First-principles data

r2SCAN meta-GGA gives Mg₄PdGa (space group C2/c) a CIE L* of 88, a redness (a*) of 1, a CIE b* of 0.00 and a chroma in the CIE L*a*b* colour space of 1.
r²SCAN+U predicts that NaCuAlF₆ (space group C2/c) has a net spin moment of 0.11 μB per atom.
r2SCAN meta-GGA predicts that Nb₂V₃Mo₃ (space group Immm) has an imaginary part of the interband dielectric function at 3 eV of 21 and an imaginary part of the interband dielectric function at 5 eV of 16.
r2SCAN meta-GGA gives Y₆MnS₈ (space group Fm-3m) (remark: metallic, and in good metals electrons carry most of the heat) a Pugh's ratio B/G of 1.68, a longitudinal speed of sound of 6.07 km/s, a transverse sound velocity of 3.50 km/s, an average acoustic velocity of 3.88 km/s, a Debye characteristic temperature of 412 K and a minimum lattice thermal conductivity of 0.92 W m⁻¹ K⁻¹.